Computed values

Ba₂Ag₂SnAs (P6̄m2, hexagonal)
functional: r2SCAN meta-GGA
average DOS within approximately ±0.2 eV of the Fermi level: 0.528 states/eV per atom
directionally averaged bare plasma frequency: 2.966 eV
free-carrier plasma energy in the ab plane: 3.624 eV
Drude plasma energy ħω_p along the c axis: 0.351 eV
orientation-averaged ρλ product: 37.18 10⁻¹⁶ Ω m²
in-plane ρλ product: 25.65 10⁻¹⁶ Ω m²

VRh (P2/m, monoclinic), -1% biaxial strain in the (001) plane
functional: r2SCAN meta-GGA
average DOS within approximately ±0.2 eV of the Fermi level: 0.679 states/eV per atom
strain energy: 3.935 meV atom⁻¹
half-trace of the in-plane stress tensor (compression negative): -4.824 GPa

NaAu₂Cl₃ (I4/mmm, tetragonal), on the lattice of NaAg2Cl3
functional: DFT (PBEsol)
average DOS within approximately ±0.2 eV of the Fermi level: 0.248 states/eV per atom

Ge2C (I-4m2)
functional: DFT (PBEsol)
average DOS within approximately ±0.2 eV of the Fermi level: 0.064 states/eV per atom

Hf₅Hg (P4/mmm, tetragonal)
functional: r2SCAN meta-GGA
average DOS within approximately ±0.2 eV of the Fermi level: 1.056 states/eV per atom

YTi2N3 (I4/mmm), at 1.5 GPa
functional: DFT (PBEsol)
average DOS within approximately ±0.2 eV of the Fermi level: 0.396 states/eV per atom

Hf₃MoRu₂ (P4/mmm, tetragonal)
functional: SCAN
remark: doubtful
average DOS within approximately ±0.2 eV of the Fermi level: 0.615 states/eV per atom

WC-type ruthenium monoboride
functional: r2SCAN+SOC
average DOS within approximately ±0.2 eV of the Fermi level: 0.263 states/eV per atom

Zr₃Ta₃SiAs₂ (P6̄2m, hexagonal)
functional: DFT-LDA
average DOS within approximately ±0.2 eV of the Fermi level: 1.123 states/eV per atom

Zr2AuB2 (Cmmm), on the lattice of Ti2AuB2
functional: MS0
average DOS within approximately ±0.2 eV of the Fermi level: 0.323 states/eV per atom

BaSrCo₃O₅ (Amm2, orthorhombic)
functional: r2SCAN meta-GGA
remark: doubtful: it relaxed to a cell whose proportions differ from the given one's by over 8%
average DOS within approximately ±0.2 eV of the Fermi level: 0.340 states/eV per atom
spin polarisation near the Fermi level: -50.01 %
largest on-site spin moment: 2.244 μ_B

Ta₃Ga (P4/mmm, tetragonal)
functional: HISS
average DOS within approximately ±0.2 eV of the Fermi level: 0.430 states/eV per atom

Au4AgSn3 (Pmm2), -1% uniaxial strain along [001]
functional: PBEsol+D3(BJ)
average DOS within approximately ±0.2 eV of the Fermi level: 0.385 states/eV per atom

NiAu₂In (P4/mmm, tetragonal)
functional: MS0
average DOS within approximately ±0.2 eV of the Fermi level: 0.536 states/eV per atom
average v_F: 5.452 10⁵ m/s

GaAg3 (Pm-3m)
functional: rSCAN
average DOS within approximately ±0.2 eV of the Fermi level: 0.302 states/eV per atom

CdSnAsSb (R3m), +1.5% uniaxial strain along [0001]
functional: rSCAN
average DOS within approximately ±0.2 eV of the Fermi level: 0.046 states/eV per atom
strain energy: 1.314 meV atom⁻¹
uniaxial stress σ (positive in tension): 0.975 GPa

Ge2Si (Fm-3m)
functional: HSE06 hybrid DFT
remark: doubtful: it relaxed to a cell whose proportions differ from the given one's by over 8%
average DOS within approximately ±0.2 eV of the Fermi level: 0.393 states/eV per atom
average v_F: 13.07 10⁵ m/s

PdB (I4₁/amd, tetragonal)
functional: HSE06 hybrid DFT
average DOS within approximately ±0.2 eV of the Fermi level: 0.116 states/eV per atom

Zr₆MoSn (Pm3̄, cubic)
functional: optB88-vdW
average DOS within approximately ±0.2 eV of the Fermi level: 1.653 states/eV per atom

ZrHf₂Ru (P4mm, tetragonal)
functional: DFT (PBEsol)
average DOS within approximately ±0.2 eV of the Fermi level: 1.014 states/eV per atom
average v_F: 3.627 10⁵ m/s
Hill shear modulus: 66.66 GPa
Young's modulus E in the Hill approximation: 172.3 GPa
C11: 260.2 GPa
C12: 84.97 GPa

Nb₄CuGa (I422, tetragonal)
functional: DFT (PBEsol)
average DOS within approximately ±0.2 eV of the Fermi level: 0.795 states/eV per atom

K₃NaN₄F₂ (Cm, monoclinic)
functional: optB88-vdW
average DOS within approximately ±0.2 eV of the Fermi level: 0.450 states/eV per atom

MnFePtGa (F-43m)
functional: HSE06 hybrid DFT
average DOS within approximately ±0.2 eV of the Fermi level: 0.961 states/eV per atom
spin polarisation near the Fermi level: -73.16 %
largest on-site spin moment: 4.099 μ_B

W₂Mo₂Al₃Pt (Cmm2, orthorhombic)
functional: HSE06 hybrid DFT
average DOS within approximately ±0.2 eV of the Fermi level: 0.418 states/eV per atom

TiAlSi (P6̄2m, hexagonal)
functional: optB88-vdW
average DOS within approximately ±0.2 eV of the Fermi level: 0.834 states/eV per atom

SnCdS₂ (P3̄m1, trigonal), on the lattice of SnHgS2
functional: HSE06 hybrid DFT
average DOS within approximately ±0.2 eV of the Fermi level: 0.160 states/eV per atom
average v_F: 4.802 10⁵ m/s

Sc₃ZnAl₂ (P4/mmm, tetragonal)
functional: r2SCAN+rVV10+SOC
average DOS within approximately ±0.2 eV of the Fermi level: 0.498 states/eV per atom

Mo₃S₂Se₄ (P3̄m1, trigonal)
functional: BEEF-vdW
average DOS within approximately ±0.2 eV of the Fermi level: 0.449 states/eV per atom

Ag₂Te₂Se (C2/m, monoclinic), +2.4% shear strain between [100] and [010]
functional: HSE06 hybrid DFT
average DOS within approximately ±0.2 eV of the Fermi level: 0.358 states/eV per atom
strain energy: 0.286 meV atom⁻¹
shearing stress: 0.152 GPa

SrPt₂ZnMg (I4̄m2, tetragonal)
functional: r2SCAN meta-GGA
average DOS within approximately ±0.2 eV of the Fermi level: 0.348 states/eV per atom
directionally averaged bare plasma frequency: 4.918 eV
free-carrier plasma energy in the ab plane: 4.461 eV
Drude plasma energy ħω_p along the c axis: 5.724 eV
orientation-averaged ρλ product: 15.76 10⁻¹⁶ Ω m²
in-plane ρλ product: 18.94 10⁻¹⁶ Ω m²

Ba₂CuS₃ (Immm, orthorhombic)
functional: DFT (PBEsol)
average DOS within approximately ±0.2 eV of the Fermi level: 0.111 states/eV per atom
Hill shear modulus: 27.32 GPa
Young's modulus E in the Hill approximation: 69.75 GPa
Poisson's ratio (Voigt–Reuss–Hill average): 0.277
polycrystalline longitudinal sound velocity: 4.352 km/s
S-wave velocity of the polycrystalline material: 2.419 km/s

Pt6CdAg3 (Pm), +0.75% biaxial strain in the (010) plane
functional: r2SCAN+SOC
average DOS within approximately ±0.2 eV of the Fermi level: 0.540 states/eV per atom